Computed values

A neutral Si vacancy (site 1 of 8) in monoclinic Si$_{4}$CGe$_{3}$ (No. 6) (pure-element reservoirs, 32-atom supercell) was studied in AM05 (remark: doubtful: it includes the strain energy of another functional's geometry), where its formation energy equals 1.8 eV.

A neutral C vacancy (site 1 of 5) in trigonal C$_{5}$Si (No. 156) (Si-rich limit, 54-atom supercell under +0.75% (0001) biaxial strain ({111} of the parent cubic lattice)) was studied in PBE+D3(BJ) (remark: doubtful: it includes the strain energy of another functional's geometry), where its formation energy equals 0.8 eV.

Within AM05, a neutral Se vacancy in ullmannite-type PdSbSe (pure-element reservoirs, 24-atom supercell) (remark: doubtful: it includes the strain energy of another functional's geometry) is found to have a formation energy of 2.0 eV.

Within MACE-MPA-0 (machine-learned potential), a neutral Nb-on-Ti antisite defect in rhombohedral TiNbC$_{2}$ (No. 166) (pure-element reservoirs, 28-atom supercell) is found to have a formation energy of 0.7 eV.

Within rVV10, a neutral Te vacancy (site 3 of 5) in trigonal ordered WS$_{0.75}$Te$_{1.25}$ (No. 156) (pure-element reservoirs, 48-atom supercell) is found to have a formation energy of 1.7 eV.

Within AM05, a neutral H interstitial in hexagonal Tl$_{3}$ClBr$_{2}$ (No. 187) (biaxially strained by -2.4% in the (0001) plane (ordered-cell indices), supercell of 24 atoms, chemical potentials of the pure elements) (remark: doubtful: it includes the strain energy of another functional's geometry) is found to have a formation energy of 1.9 eV.

Within SevenNet-0 (machine-learned potential), a neutral B-on-Si antisite defect in hexagonal Ti$_{6}$BSi$_{2}$ (No. 189) (pure-element reservoirs, 27-atom supercell) is found to have a formation energy of 1.3 eV.

Within r²SCAN, a neutral Li interstitial in rock-salt MgO (54-site supercell, μ_Mg at the Mg-rich limit) (remark: doubtful: it includes the strain energy of another functional's geometry) is found to have a formation energy of 5.3 eV.

A neutral Zn vacancy in rock-salt ZnO (No. 225) (32-site supercell, μ_O at the O-rich limit) was studied in MACE-MPA-0 (machine-learned potential), where its formation energy equals 0.0 eV.

A neutral Se vacancy (site 5 of 6) in monoclinic MgCd$_{4}$ZnSe$_{6}$ (No. 8) (pure-element reservoirs, 36-atom supercell) was studied in SevenNet-l3i5 (machine-learned potential), where its formation energy equals 2.5 eV.

The neutral Te self-interstitial in rhombohedral GeCr$_{2}$SiTe$_{6}$ (No. 146) (pure-element reservoirs, 30-atom supercell) was studied in rVV10, where its formation energy equals 1.9 eV.

A neutral Ge vacancy (site 1 of 3) in Ge3Si5 (R3m) (32-atom cell, Ge-rich) was studied in SevenNet-l3i5 (machine-learned potential), where its formation energy equals 2.1 eV.